| compound | space group | system | functional | remark | result | experimental value |
|---|---|---|---|---|---|---|
| CdZn3STe3 | R3m, rhombohedral | - | Stillinger-Weber (force field) | - | Hill shear modulus 25.70 GPa; polycrystalline Young's modulus (Hill) 67.83 GPa; stiffness matrix element C11 108.2 GPa; stiffness matrix element C12 51.72 GPa; stiffness matrix element C13 39.17 GPa; stiffness matrix element C33 91.51 GPa | - |
| Zn3PtSn8 | Pm-3m, cubic | - | MACE-MPA-0 (machine-learned potential) | - | Hill shear modulus 8.77 GPa; polycrystalline Young's modulus (Hill) 25.01 GPa; stiffness matrix element C11 77.60 GPa; stiffness matrix element C12 46.32 GPa; stiffness matrix element C44 5.83 GPa; Hill-averaged Poisson ratio 0.426 | - |
| Rb2SeI4 | I4/mmm, tetragonal | - | SevenNet-0 (machine-learned potential) | - | Hill shear modulus 3.10 GPa; polycrystalline Young's modulus (Hill) 8.11 GPa; stiffness matrix element C11 10.26 GPa; stiffness matrix element C12 5.29 GPa; stiffness matrix element C13 5.57 GPa; stiffness matrix element C33 10.87 GPa | - |
| Mo2IrNi | P4/mmm | - | PET-OMat-S (machine-learned potential) | - | Hill shear modulus 119.7 GPa; polycrystalline Young's modulus (Hill) 312.4 GPa; stiffness matrix element C11 344.5 GPa; stiffness matrix element C12 247.6 GPa; stiffness matrix element C13 207.3 GPa; stiffness matrix element C33 387.8 GPa | - |
| Cs2CoRhS4 | Imm2 | - | PET-OMat-S (machine-learned potential) | doubtful: it relaxed to a cell whose proportions differ from the given one's by over 8% | Hill shear modulus 7.97 GPa; polycrystalline Young's modulus (Hill) 21.18 GPa; highest Γ-point phonon frequency of the simulation cell 398.2 1/cm; energy of mixing ΔE_mix (reference states: CsCoS2 and CsRhS2, both in space group Immm) -0.859 meV atom⁻¹; Hill-averaged Poisson ratio 0.329; polycrystalline longitudinal elastic wave velocity vl 2.814 km/s | - |
| marshite (copper(I) iodide) | - | 0.5 GPa | DFT-LDA | - | Hill shear modulus 18.24 GPa; polycrystalline Young's modulus (Hill) 49.62 GPa; stiffness matrix element C11 72.92 GPa; stiffness matrix element C12 52.00 GPa; stiffness matrix element C44 26.47 GPa | CuI (sphalerite, F-43m) at ambient pressure: C11 = 45.1 GPa, C12 = 30.7 GPa, C44 = 18.2 GPa |
| K3Pr2YS6 | C2/m, monoclinic | - | PET-OMat-S (machine-learned potential) | - | Hill shear modulus 25.17 GPa; polycrystalline Young's modulus (Hill) 62.29 GPa; highest Γ-point phonon frequency of the simulation cell 253.9 1/cm; energy of mixing ΔE_mix (reference states: KPrS2 and KYS2, both in space group R-3m) 4.231 meV atom⁻¹; Hill-averaged Poisson ratio 0.238; polycrystalline longitudinal elastic wave velocity vl 4.653 km/s | - |
| Zr8AgAuIn2 | C2/m, monoclinic | - | MACE-MPA-0 (machine-learned potential) | - | Hill shear modulus 32.76 GPa; polycrystalline Young's modulus (Hill) 88.31 GPa; highest Γ-point phonon frequency of the simulation cell 171.0 1/cm; energy of mixing ΔE_mix (reference states: Zr4AgIn and Zr4AuIn, both in space group Cmmm) 1.011 meV atom⁻¹; Hill-averaged Poisson ratio 0.348; polycrystalline longitudinal elastic wave velocity vl 4.194 km/s | - |
| TiPt2Cu | I4/mmm | - | SevenNet-0 (machine-learned potential) | - | Hill shear modulus 42.92 GPa; polycrystalline Young's modulus (Hill) 120.0 GPa; stiffness matrix element C11 258.5 GPa; stiffness matrix element C12 186.2 GPa; stiffness matrix element C13 161.6 GPa; stiffness matrix element C33 241.6 GPa | - |
| CoSnSi | F-43m, cubic | - | MACE-MPA-0 (machine-learned potential) | - | Hill shear modulus 38.95 GPa; polycrystalline Young's modulus (Hill) 106.7 GPa; stiffness matrix element C11 197.7 GPa; stiffness matrix element C12 105.2 GPa; stiffness matrix element C44 34.71 GPa; Hill-averaged Poisson ratio 0.369 | - |
| InGa3TlSb5 | R3m, rhombohedral | - | PET-OMat-S (machine-learned potential) | - | Hill shear modulus 20.27 GPa; polycrystalline Young's modulus (Hill) 51.76 GPa; stiffness matrix element C11 69.03 GPa; stiffness matrix element C12 25.75 GPa; stiffness matrix element C13 20.70 GPa; stiffness matrix element C33 75.55 GPa | - |
| Rb5KSOTe | P4mm | - | SevenNet-l3i5 (machine-learned potential) | - | Hill shear modulus 2.40 GPa; polycrystalline Young's modulus (Hill) 6.74 GPa; stiffness matrix element C11 19.57 GPa; stiffness matrix element C12 4.90 GPa; stiffness matrix element C13 9.99 GPa; stiffness matrix element C33 20.59 GPa | - |
| NbW3 | Immm | - | PET-OMAD-S (machine-learned potential) | - | Hill shear modulus 97.81 GPa; polycrystalline Young's modulus (Hill) 260.4 GPa; structural energy difference relative to the Fm-3m form 9.16 meV atom⁻¹; Hill-averaged Poisson ratio 0.331; polycrystalline longitudinal elastic wave velocity vl 4.834 km/s; S-wave velocity of the polycrystalline material 2.427 km/s | - |
| TiTaAl2 | P2/m, monoclinic | - | PET-MAD-S 1.6 (machine-learned potential) | doubtful: the cell is unstable against strain in DFT | Hill shear modulus 34.28 GPa; polycrystalline Young's modulus (Hill) 95.34 GPa; Hill-averaged Poisson ratio 0.391; polycrystalline longitudinal elastic wave velocity vl 5.192 km/s; S-wave velocity of the polycrystalline material 2.200 km/s; θD from elastic constants 290.4 K | - |
| Mg3CdZn2Se6 | P3m1, trigonal | - | PET-MAD-S 1.6+D3(BJ) (machine-learned potential) | - | Hill shear modulus 18.83 GPa; polycrystalline Young's modulus (Hill) 50.45 GPa; stiffness matrix element C11 78.85 GPa; stiffness matrix element C12 40.11 GPa; stiffness matrix element C13 35.76 GPa; stiffness matrix element C33 92.54 GPa | - |
| Rb4Pd2Se3S | Cm, monoclinic | - | HSE | - | Hill shear modulus 14.41 GPa; polycrystalline Young's modulus (Hill) 37.20 GPa; highest Γ-point phonon frequency of the simulation cell 288.7 1/cm; energy of mixing ΔE_mix (reference states: Rb2PdS2 and Rb2PdSe2, both in space group Immm) 3.997 meV atom⁻¹; Hill-averaged Poisson ratio 0.291; polycrystalline longitudinal elastic wave velocity vl 3.221 km/s | - |
| Cu7Te | Fm-3m | - | PET-MAD-S 1.6 (machine-learned potential) | - | Hill shear modulus 37.14 GPa; polycrystalline Young's modulus (Hill) 100.8 GPa; stiffness matrix element C11 142.5 GPa; stiffness matrix element C12 104.2 GPa; stiffness matrix element C44 57.75 GPa; Hill-averaged Poisson ratio 0.356 | - |
| As3PSe6 | Pm, monoclinic | - | rVV10 | - | Hill shear modulus 18.59 GPa; polycrystalline Young's modulus (Hill) 46.59 GPa; Hill-averaged Poisson ratio 0.253 | - |
| K4NiSb2S8 | P-1, triclinic | - | GGA-PBEsol | - | Hill shear modulus 6.06 GPa; polycrystalline Young's modulus (Hill) 15.73 GPa; Hill-averaged Poisson ratio 0.298; polycrystalline longitudinal elastic wave velocity vl 2.721 km/s; S-wave velocity of the polycrystalline material 1.459 km/s | - |
| MoNbO4 | P-42_1m, tetragonal | - | GGA-PBEsol | - | Hill shear modulus 113.4 GPa; polycrystalline Young's modulus (Hill) 297.7 GPa; stiffness matrix element C11 373.6 GPa; stiffness matrix element C12 276.9 GPa; stiffness matrix element C13 176.4 GPa; stiffness matrix element C33 390.7 GPa | - |
| Mg4ZnSe5 | R-3m, rhombohedral | - | MACE-MPA-0 (machine-learned potential) | - | Hill shear modulus 36.59 GPa; polycrystalline Young's modulus (Hill) 91.99 GPa; stiffness matrix element C11 114.6 GPa; stiffness matrix element C12 39.99 GPa; stiffness matrix element C13 35.02 GPa; stiffness matrix element C33 118.8 GPa | - |
| Ag2SiS3 | Cmc2_1, orthorhombic | - | MACE-MPA-0 (machine-learned potential) | - | Hill shear modulus 13.26 GPa; polycrystalline Young's modulus (Hill) 36.56 GPa; Hill-averaged Poisson ratio 0.378; polycrystalline longitudinal elastic wave velocity vl 3.987 km/s; S-wave velocity of the polycrystalline material 1.764 km/s; θD from elastic constants 211.3 K | - |
| BePbSSe | R3m, rhombohedral | - | PET-OMAD-S (machine-learned potential) | - | Hill shear modulus 9.95 GPa; polycrystalline Young's modulus (Hill) 25.80 GPa; stiffness matrix element C11 98.67 GPa; stiffness matrix element C12 38.41 GPa; stiffness matrix element C13 4.35 GPa; stiffness matrix element C33 9.20 GPa | - |
| ScYN2 | Cmmm | - | GGA-PBEsol | - | Hill shear modulus 137.7 GPa; polycrystalline Young's modulus (Hill) 331.5 GPa; Hill-averaged Poisson ratio 0.204; polycrystalline longitudinal elastic wave velocity vl 8.398 km/s; S-wave velocity of the polycrystalline material 5.122 km/s; θD from elastic constants 719.8 K | - |